{"formula": "the gas-phase dissociation SI → S + I", "xc": "CCSD(T)//ωB97X-D3(BJ)", "remark": "not checked against measurements", "D_0 [eV]": 2.10}
{"formula": "gas-phase dissociation CuMe → Cu + CH3", "xc": "r²SCAN-D4//ωB97X-D3(BJ)", "remark": "not checked against measurements", "D_0 [eV]": 2.42}
{"formula": "gas-phase dissociation Rh(MeCp)(C4H6) → Rh(MeCp) + 1,3-C4H6", "case": "ligand: butadiene", "xc": "r²SCAN-D4//ωB97X-D3(BJ)", "remark": "not checked against measurements", "D_0 [eV]": 3.58}
{"formula": "gas-phase dissociation CuCp → Cu + Cp", "xc": "ωB97M-V//ωB97X-D3(BJ)", "remark": "not checked against measurements", "D_0 [eV]": 2.38}